Calculated properties

| compound | case | theory | remark | result |
|---|---|---|---|---|
| free-standing Hf₀.₅Zr₀.₅O₂ slab (parent phase: tetragonal P42/nmc, orientation: (100), cation layers: 8) | indexed on a 3.6 × 3.6 × 5.2 Å cell, Hf and Zr in alternate planes, with 2 H2O taken up on each face per 37 Å² cell | r²SCAN+rVV10 | the same calculation in HSE06 missed its lab check; sensitive to the arrangement of H; the k-mesh can miss a band edge | ionization energy (IE) from the bulk VBM to the mean vacuum level of the two faces 5.61 eV |
| free-standing (101) slab of polar orthorhombic (Pca21) HfO₂ with 8 cation layers | polar axis c, with 3 NH3 taken up on each face per 36 Å² cell | one-shot HSE06 on r²SCAN+rVV10 orbitals and geometries | this method missed its lab check; it may have no barrier to the lower form; some molecules are loosely bound and turn easily; sensitive to the arrangement of H; only metastable; the k-mesh can miss a band edge | ionization energy from the bulk VBM at the positive polar surface 4.94 eV; bulk-based ionization potential (IP) of the negative polar face 7.44 eV |
| free-standing (011) slab of polar orthorhombic (Pca21) ZrO₂ with 6 cation layers | polar axis c, with 3 H2O taken up on each face and 1 × (H⁺ taken off on the positive face and H⁺ added on the negative face) per 38 Å² cell | r²SCAN+rVV10 | not checked against measurements; sensitive to the arrangement of H; the k-mesh can miss a band edge | ionization energy (IE) of the surface toward which the polarization points 6.47 eV; ionization potential (IP) of the negative polar face 6.18 eV; P+ surface electron affinity 1.97 eV; electron affinity of the negative polar surface 1.69 eV; calculated band gap (counting any surface states) 4.50 eV |